1. bare amorphous InGaZnO4, Br atom (bonded to 2 Zn of the surface) of reacted HBr (split into Br (on Zn) and H (on O)), coverage 0.86 per nm²: r2SCAN+rVV10 (remark: one small patch, and a learned potential made the glass; other products may be lower) shortest bond length Br-Zn (to the surface) 2.44 Å, longest bond length Br-Zn (to the surface) 2.53 Å, height above the adsorbate-free surface's top heavy atom 0.5 Å